crystal & system & theory & remark & result \\
\hline
elementary step W(CH$_{3}$)$_{6}$* + * → W(CH$_{3}$)$_{5}$* + CH$_{3}$* on tetragonal WSi$_{2}$(112) with Si termination & - & rev-vdW-DF2 & this method puts whole depositions too far uphill & reaction energy (each species adsorbed separately) -2.03 eV \\
low-density a-InGaZnO$_{4}$ (ρ = 5.53 g/cm³) & O atom (bonded to 2 In and 1 Ga; 3.51 Å from the defect) at interstitial H (charge +1; as a hydroxyl; nearest metals Ga at 2.4 Å, In at 2.7 Å, Ga at 2.8 Å, Zn at 2.9 Å and Ga at 2.9 Å) & LAK on r2SCAN geometries & such values missed their lab check; a learned potential made the glass & quadrupole coupling C_Q of ¹⁷O 4.20 MHz \\
tetragonal P42/nmc Hf$_{0.5}$Zr$_{0.5}$O$_{2}$ with Ti substituting 12.5% of the cations & clamped to the polar phase's (111) plane at 0% biaxial strain, in its own lowest orientation, one quasi-random Hf14Zr14Ti4O64 cell & DFT (LDA) & not checked against measurements; the tetragonal cell is distorted, and is tetragonal only on average & shortest edge of the pseudocubic cell 4.995 Å; middle edge of the pseudocubic cell 4.999 Å; longest edge of the pseudocubic cell 5.175 Å \\
P at the coherent interface of Rh(111) with Ru(0001) & one solute atom per 0.75 nm², matched at 1:1 surface cells, rotated by 0°, Ru strained by -0.6% and -0.6% & DFT-r2SCAN & this method missed its lab check; an idealized interface, with no sites tried inside the Ru; the host has moments that may be an artifact; the conductor would break within itself first & Rice-Wang change in the work of separation per solute atom (negative if embrittling) (solute on the Ru fracture surface) -1.79 eV; change in the work of separation per area (solute on the Ru fracture surface) -0.38 J/m² \\
interstitial H near the interface of HfO2/SiO2 on Si0.75Ge0.25(001) strained to Si & 0.4 Å into the Si0.75Ge0.25 from interface 4, the lower (001) face of Si0.75Ge0.25 against SiO2, bonded to 2 Si at charge +1, bonded to 1 Si at charge -1 & DFT-HSE06 & one site in one model; a metastable level; this method missed its lab check; includes rebonding & vertical level above valence band of Si0.75Ge0.25 (charge 0 to +1) 0.04 eV; relaxation energy after the vertical transition (charge 0 to +1) 0.68 eV; mass-weighted displacement ΔQ between the charge states (+1/0) 9.0 amu^½ Å \\
MoH2(cyclo[CCHCHCHCH])Cp adsorbed on Si-terminated tetragonal MoSi2(112) & - & rev-vdW-DF2 & - & longest C-C bond length within the adsorbate 1.52 Å; longest Mo-H bond length within the adsorbate 1.95 Å \\
Pca2₁ ZrO$_{2}$ with 3.12% Ca on cation sites, compensated by vacancies on 1.56% of O sites & (111) film at +2% biaxial strain, one quasi-random Zr31CaO63 cell & r2SCAN+rVV10 & - & effective coordination number of Ca 6.0; mean bond length of Ca 2.318 Å; effective coordination number of Zr 6.5; mean bond length of Zr 2.150 Å; effective coordination number of O 3.3; mean bond length of O 2.153 Å \\
Si_Ga in free-standing monolayer GaS & - & r2SCAN+rVV10 & a lower bound, as the guest's own compounds aren't counted; not checked against measurements & formation energy when neutral (Ga-rich, with Si from diamond-structure Si) 2.03 eV; formation energy when neutral (S-rich, with Si from diamond-structure Si) 0.56 eV \\
α-Al$_{2}$O$_{3}$ & $\mathrm{As_{O}}$ center, charge 0, spin 1/2, about C2 symmetry, nucleus: O with 4 Al at 1.86 to 2.05 Å, 2.74 Å from the atom with the most spin, mean of 2 alike & r2SCAN on HSE06 geometries & in a test radical the isotropic part was over 25% off the all-electron value & isotropic ¹⁷O hyperfine coupling a -13.8 MHz; axial ¹⁷O hyperfine coupling b (A∥ = a + 2b) -5.03 MHz \\
β-Si$_{3}$N$_{4}$(0001) functionalized with NH$_{2}$ at 6.0/nm² and NH at 6.0/nm² & band of the bend of NH bonded to two Si (2 modes per cell) at the reacting site before the step N-H* + SiH2I2 → N-SiH2I* + HI, 1.5 nm² cell & DFT-PBEsol & not checked against measurements & infrared intensity (per cell, field normal to the surface) 18 km/mol \\
Mo(CO)6/Si(100)-(2×1)-H (one H bonded to each dimer atom) & non-dissociative adsorption, θ = 0.85 nm⁻² & HSE06-D3//r2SCAN+rVV10 & not checked against measurements & adsorption energy (negative if bound) -0.55 eV \\
clean W(100) & one impact of a neutral 15 eV He atom, incident along the normal, on a line that passes 1.81 Å from W at the top and 1.89 Å from W at the top, slab at 0 K, depths below the host's highest atom, negative above it & r2SCAN molecular dynamics & one trajectory, not a mean & distance from the projectile to its nearest atom (at 16.3 fs) 1.37 Å; distance from the projectile to its nearest atom (at 19.9 fs) 1.56 Å; distance from the projectile to its nearest atom (at 46.5 fs) 1.25 Å; distance from the projectile to its nearest atom (at 56.4 fs) 1.29 Å; distance from the projectile to its nearest atom (at 124.6 fs) 1.79 Å; distance from the projectile to its nearest atom (at 195.7 fs) 1.73 Å \\